First-principles data

Re-for-S substitution in a freestanding 2H-phase MoS2 monolayer
functional: r²SCAN+rVV10
remark: not checked against measurements
formation energy when neutral (from hcp Re and α-S): 6.22 eV

Zr-for-W substitution in a freestanding 2H-phase WSe2 monolayer
functional: rev-vdW-DF2
remark: not checked against measurements
formation energy when neutral (from hcp Zr and bcc W): -0.92 eV